First-principles data

Q: What does optB88-vdW//rev-vdW-DF2 give for CHNH* → CNH* + H* on Hf/N-terminated HfN(100) (remark: not checked against measurements; the program warned about an electronic state)?
A: The reaction energy (each species adsorbed separately) is 0.47 eV.

Q: What does optB88-vdW//rev-vdW-DF2 give for cyclo[CH(SiH2)CHCHCHCH]* dissociation to cyclo[CH(SiH)CHCHCHCH]* + H* over the Sc/Si-terminated (010) surface of ScSi (indexed with c < a < b) (remark: not checked against measurements; the program warned about an electronic state)?
A: The reaction energy (each species adsorbed separately) is 0.06 eV.

Task: estimate the optB88-vdW//rev-vdW-DF2 result for the reaction MoCpN* → MoN* + (Cp)* on Mo/N-terminated β-Mo2N(001) (remark: this method puts whole depositions too far uphill).
Answer: reaction energy (each species adsorbed separately) 0.65 eV

Task: estimate the rev-vdW-DF2 result for CHOH(a) → COH(a) + H(a) on the Mo(111) facet (remark: not checked against measurements).
Answer: reaction energy (each species adsorbed separately) -0.52 eV

Q: What does rev-vdW-DF2 give for the reaction CH3NCH2CHN(CH2)CH3* → CH3N(CH2)CHCHNCH3* + H* on Co/Si-terminated CoSi(100) (remark: not checked against measurements)?
A: The reaction energy (each species adsorbed separately) is -0.01 eV.

Q: What does optB88-vdW//rev-vdW-DF2 give for the decomposition of adsorbed CH2OH to adsorbed CHOH and adsorbed H on the nitrogen-terminated (10-11) face of ε-TaN (remark: not checked against measurements)?
A: The reaction energy (each species adsorbed separately) is -0.56 eV.

Q: What does optB88-vdW//r²SCAN+rVV10 give for the reaction MoO2Cl2 → MoO2Cl* + Cl* at a full inhibitor layer of acetylacetone (enol) (bound by Hacac → C5H7O2* + ½ H2; 3.4 per nm²), less one molecule per cell, on bare TiN(100) surface (supercell area of 1.78 nm²) (remark: not checked against measurements)?
A: The reaction energy (from the separated reactants to the adsorbed products) is -3.20 eV.

Task: estimate the r²SCAN+rVV10//rev-vdW-DF2 result for the reaction SiCl2* → SiCl* + Cl* on Si-terminated hexagonal MoSi2(10-11) (remark: not checked against measurements).
Answer: reaction energy (each species adsorbed separately) -0.57 eV

Q: What does PBE0-D3(BJ) on r²SCAN+rVV10 geometries give for the reaction P=O + HF → P(F)-OH of one molecule with one P=O bond in Si32P4O74 model of phosphosilicate glass with one phosphorus atom per eight silicon atoms (mean from a sample of 3 typical bonds) (remark: the same calculation in r2SCAN+rVV10 missed its lab check on reaction energies; the glass is a bond-switching model)?
A: The reaction energy (from the free gas and the empty glass, negative if favourable) is 0.13 eV.

Q: What does rev-vdW-DF2 give for Al(N(CH3)3)* → Al* + N(CH3)3* on Al/Ir-terminated IrAl(110) (remark: this method puts whole depositions too far uphill)?
A: The reaction energy (each species adsorbed separately) is 0.47 eV.

Q: What does rev-vdW-DF2//r²SCAN+rVV10 give for the reaction RuCpEt(CO)2 → Ru(C5H5)Et(CO)* + CO (RuCpEt(CO)2 = dicarbonyl(cyclopentadienyl)(ethyl)ruthenium) on methylated amorphous SiO2 (a model of SiOCH), with 2.8 Si-CH3 and 1.4 OH per nm² (1.45 nm² cell) (remark: not checked against measurements; one patch of a glass that a learned potential made; the slab may have a lower form)?
A: The reaction energy (from the separated reactants to the adsorbed products) is 1.34 eV, the reaction energy (from the separated reactants to the separated products) is 1.60 eV and the desorption energy of the gaseous product is 0.27 eV.

Q: What does HSE06-D3(BJ)//r²SCAN+rVV10 give for the reaction Mo(CO)6 → MoC6O6(NH2)* (in which the surface's Si-N bond parts, with what it took from the surface in brackets) on a-Si3N4 with an areal density of 4.3 per nm² for NH2 and 4.3 per nm² for NH (supercell area of 1.16 nm²) (remark: not checked against measurements; its edge-sharing tetrahedra may be unusually reactive; one patch of a glass that a learned potential made; the slab has a lower form)?
A: The reaction energy (from the separated reactants to the adsorbed products, with the surface annealed) is -0.71 eV.

Task: estimate the r²SCAN+rVV10 result for the reaction [C4H12NSi]* + Hf(NMe2)4 → NMe2* + [C4H12NSi]Hf(NMe2)3* (Hf(NMe2)4 = tetrakis(dimethylamido)hafnium) at a full inhibitor layer of (dimethylamino)trimethylsilane (bound by SiMe3(NMe2) → SiC4H12N* + CH3*; 0.9 per nm²) on amorphous Al2O3 with no terminating surface groups (supercell area of 1.11 nm²) (remark: not checked against measurements; one patch of a glass that a learned potential made).
Answer: reaction energy (from the separated reactants to the adsorbed products) -0.98 eV

Q: What does RPBE//rev-vdW-DF2 give for the reaction cyclo[CH(SiCl3)CHCHCHCH]* → cyclo[CH(SiCl2)CHCHCHCH]* + Cl* on Ni/Si-terminated NiSi(111) (remark: not checked against measurements)?
A: The reaction energy (each species adsorbed separately) is -0.65 eV.

Task: estimate the RPBE//r²SCAN+rVV10 result for the reaction benzotriazole → C6H4N3* + H* (by C-H scission) on clean W(110) (supercell area of 1.13 nm²) (remark: not checked against measurements).
Answer: reaction energy (from the separated reactants to the adsorbed products) -1.66 eV

Task: estimate the ωB97M-V//r²SCAN+rVV10 result for the ligand transfer F* + BCl3 → Cl* + BFCl2, which hands Cl to a top Al atom (originally bonded to 6 F; already with 2 Cl in place of as many F) on α-AlF3(01-12), six-coordinated site (cell area 1.92 nm²) (remark: not checked against measurements; the product has a lower form).
Answer: reaction energy (from the separated reactants to the separated products) 2.16 eV and desorption energy of the gaseous product 0.63 eV